Calculated properties

## ordered HgS₀.₅Se₀.₅ (11-20) in P3m1, 10.6 Å slab
PBEsol results
calculated energy band gap: 0.6 eV